DFT results

[PBEsol] titanium(III) nitride in No. 225, under equibiaxial tensile strain in the (110) plane, relaxed along the normal (remark: past the first instability in r2SCAN): true stress averaged over the two in-plane directions at ε_biax = 8% = 37.4 GPa